Calculated properties

Calculations on LaCdAsO (P4/nmm) with r²SCAN yield a lowest optical-branch frequency at the BZ center (negative for an imaginary mode) of 49.41 cm⁻¹.
Calculations on lanthanum silver oxide (LaAgO3) (R-3c) with HSE yield a mean density of states in a window of roughly ±0.2 eV centred on EF of 0.124 states/eV per atom.
Calculations on tin vanadium telluride (SnVTe4) (P-6m2) with PBEsol+SOC yield a mean density of states in a window of roughly ±0.2 eV centred on EF of 0.526 states/eV per atom, a maximum site-projected spin moment of 1.011 μB and a largest orbital moment magnitude on any atom of 0.001 μB.
Calculations on Ti5Ir intermetallic (P4/mmm) with AM05 yield a cell volume per atom of 15.9 A^3/atom.
With SevenNet-l3i5 (machine-learned potential), we obtain for ordered Al0.5Sc0.5N (C2/m) (+1.5% (100) biaxial strain) an E_strain of 6.627 meV atom⁻¹ and an average in-plane stress (tensile positive) of 6.771 GPa.
Calculations on Na3MoO3F3 (R3) (-4.5% biaxial strain in the (0001) plane, other dimensions held) with HSE yield a calculated direct gap Eg,dir of 5.898 eV.
Calculations on InAl2P2Sb (I-4m2) with r²SCAN yield an E_form of -0.41 eV per atom.
Calculations on LiAlSiSe4 (I-4) with r²SCAN yield an electron effective mass of 0.84 m₀.